Calculated properties

compound	space group	method	remark	result	measured
Sc<sub>2</sub>O<sub>5</sub>Se	P2<sub>1</sub>/c	HSE	-	clamped-ion dielectric permittivity ε(∞) 3.51; real part of the refractive index 1.87; birefringence Δn 0.080; below-bandgap Fresnel reflectance 0.092; electronic polarisability 11.7 Å³ per formula unit	-
CoKCs<sub>2</sub>F<sub>6</sub>	Immm	HSE	-	clamped-ion dielectric permittivity ε(∞) 2.30; real part of the refractive index 1.52; birefringence Δn 0.009; below-bandgap Fresnel reflectance 0.042; electronic polarisability 13.2 Å³ per formula unit	-
Nb<sub>3</sub>O<sub>5</sub>	Cc	PBEsol+U	-	clamped-ion dielectric permittivity ε(∞) 7.15; ε<sub>ion</sub> 7.93; real part of the refractive index 2.67; birefringence Δn 0.068; below-bandgap Fresnel reflectance 0.207; electronic polarisability 16.2 Å³ per formula unit	-
SbTeI	C2/m	HSE	-	clamped-ion dielectric permittivity ε(∞) 10.4; real part of the refractive index 3.23; birefringence Δn 1.049; below-bandgap Fresnel reflectance 0.277; electronic polarisability 19.4 Å³ per formula unit	-
BaGeIrO<sub>6</sub>	P312	r2SCAN and HSE06	-	clamped-ion dielectric permittivity ε(∞) 4.72; ε<sub>ion</sub> 9.20; real part of the refractive index 2.17; birefringence Δn 0.424; below-bandgap Fresnel reflectance 0.137; electronic polarisability 17.4 Å³ per formula unit	-
SnAg<sub>2</sub>BaSe<sub>3</sub>S	P1	r2SCAN and r2SCAN+rVV10	-	clamped-ion dielectric permittivity ε(∞) 6.91; ε<sub>ion</sub> 5.61; real part of the refractive index 2.63; birefringence Δn 0.286; below-bandgap Fresnel reflectance 0.201; electronic polarisability 34.2 Å³ per formula unit	-
LaCO	C2/m	HSE	-	clamped-ion dielectric permittivity ε(∞) 4.09; real part of the refractive index 2.02; birefringence Δn 0.134; below-bandgap Fresnel reflectance 0.114; electronic polarisability 6.28 Å³ per formula unit	-
Ba<sub>4</sub>Se<sub>3</sub>S	R-3m	HSE	-	clamped-ion dielectric permittivity ε(∞) 4.59; real part of the refractive index 2.14; birefringence Δn 0.001; below-bandgap Fresnel reflectance 0.132; electronic polarisability 36.6 Å³ per formula unit	-
Ga<sub>2</sub>Sr<sub>3</sub>As<sub>4</sub>	C2/c	r2SCAN and r2SCAN+rVV10	-	clamped-ion dielectric permittivity ε(∞) 9.20; ε<sub>ion</sub> 7.76; real part of the refractive index 3.03; birefringence Δn 0.221; below-bandgap Fresnel reflectance 0.254; electronic polarisability 42.0 Å³ per formula unit	-
La3Mo2O10	P1	r2SCAN+U and HSE06	-	clamped-ion dielectric permittivity ε(∞) 4.40; ε<sub>ion</sub> 19.3; real part of the refractive index 2.10; birefringence Δn 0.109; below-bandgap Fresnel reflectance 0.126; electronic polarisability 27.3 Å³ per formula unit	-
InCo<sub>4</sub>CuSe<sub>8</sub>	F-43m	r²SCAN	-	clamped-ion dielectric permittivity ε(∞) 16.9; ε<sub>ion</sub> 0.67; real part of the refractive index 4.11; birefringence Δn 0.000; below-bandgap Fresnel reflectance 0.371; electronic polarisability 53.5 Å³ per formula unit	-
La<sub>2</sub>SF<sub>4</sub>	R-3m	r²SCAN	-	clamped-ion dielectric permittivity ε(∞) 3.84; ε<sub>ion</sub> 12.3; real part of the refractive index 1.96; birefringence Δn 0.063; below-bandgap Fresnel reflectance 0.105; electronic polarisability 13.1 Å³ per formula unit	-
Zn<sub>2</sub>MgO<sub>3</sub>	Imm2	r²SCAN	-	clamped-ion dielectric permittivity ε(∞) 3.70; ε<sub>ion</sub> 3.90; real part of the refractive index 1.92; birefringence Δn 0.021; below-bandgap Fresnel reflectance 0.100; electronic polarisability 8.00 Å³ per formula unit	-
Ca<sub>6</sub>Si<sub>2</sub>O	Fm-3m	r²SCAN	has imaginary modes	clamped-ion dielectric permittivity ε(∞) 15.4; real part of the refractive index 3.93; birefringence Δn 0.000; below-bandgap Fresnel reflectance 0.353; electronic polarisability 42.9 Å³ per formula unit; frequency of the highest polar LO mode 386 cm⁻¹	-
BeGeN<sub>2</sub>	I-42d	r²SCAN	-	clamped-ion dielectric permittivity ε(∞) 4.93; ε<sub>ion</sub> 4.19; real part of the refractive index 2.22; birefringence Δn 0.021; below-bandgap Fresnel reflectance 0.143; electronic polarisability 4.98 Å³ per formula unit	-
NdB<sub>3</sub>O<sub>6</sub>	C2/c	r²SCAN	-	clamped-ion dielectric permittivity ε(∞) 3.15; ε<sub>ion</sub> 5.12; real part of the refractive index 1.77; birefringence Δn 0.092; below-bandgap Fresnel reflectance 0.078; electronic polarisability 10.1 Å³ per formula unit	refractive index 1.725 (at 589 nm, least principal value)
InBF4	Pmn21	HSE	-	clamped-ion dielectric permittivity ε(∞) 2.29; real part of the refractive index 1.51; birefringence Δn 0.008; below-bandgap Fresnel reflectance 0.042; electronic polarisability 7.30 Å³ per formula unit	-
ZnMgS<sub>2</sub>	Cm	HSE	-	clamped-ion dielectric permittivity ε(∞) 4.36; real part of the refractive index 2.09; birefringence Δn 0.021; below-bandgap Fresnel reflectance 0.124; electronic polarisability 10.6 Å³ per formula unit	-
popovite (Cu<sub>5</sub>O<sub>10</sub>As<sub>2</sub>)	-	HSE	-	clamped-ion dielectric permittivity ε(∞) 3.93; real part of the refractive index 1.98; birefringence Δn 0.180; below-bandgap Fresnel reflectance 0.108; electronic polarisability 23.1 Å³ per formula unit	-
Li<sub>2</sub>SiF<sub>6</sub>	P321	HSE	-	clamped-ion dielectric permittivity ε(∞) 1.91; real part of the refractive index 1.38; birefringence Δn 0.007; below-bandgap Fresnel reflectance 0.026; electronic polarisability 4.80 Å³ per formula unit	-
N<sub>2</sub>H<sub>10</sub>In<sub>2</sub>B<sub>2</sub>P<sub>4</sub>O<sub>18</sub>	P-1	HSE	-	clamped-ion dielectric permittivity ε(∞) 2.53; real part of the refractive index 1.59; birefringence Δn 0.018; below-bandgap Fresnel reflectance 0.052; electronic polarisability 30.3 Å³ per formula unit	-
FeTe<sub>2</sub>O<sub>5</sub>	Pna2<sub>1</sub>	HSE	-	clamped-ion dielectric permittivity ε(∞) 4.31; real part of the refractive index 2.08; birefringence Δn 0.063; below-bandgap Fresnel reflectance 0.122; electronic polarisability 15.1 Å³ per formula unit	-
Sr5N2S2	C2/m	HSE	-	clamped-ion dielectric permittivity ε(∞) 4.80; real part of the refractive index 2.19; birefringence Δn 0.043; below-bandgap Fresnel reflectance 0.139; electronic polarisability 29.8 Å³ per formula unit	-
MgSr<sub>2</sub>As<sub>2</sub>	Cmc2<sub>1</sub>	r2SCAN and r2SCAN+rVV10	-	clamped-ion dielectric permittivity ε(∞) 7.43; ε<sub>ion</sub> 6.33; real part of the refractive index 2.73; birefringence Δn 0.046; below-bandgap Fresnel reflectance 0.215; electronic polarisability 23.2 Å³ per formula unit	-